Calculated properties

Crystal & Symmetry & System & Functional & Remark & sum of F atomic spin populations [electrons] & sum of Ge atomic spin populations [electrons] & sum of O atomic spin populations [electrons] & sum of Si atomic spin populations [electrons] \\
\hline
alpha-quartz SiO2 & P3221 & Ge on Si's site next to interstitial F, charge 0, spin 1/2, about C1 symmetry & PBEsol on HSE06 geometries & HSE06, which gave the structure, may spread the hole too far & 0.27 & -0.01 & 0.74 & 0.00 \\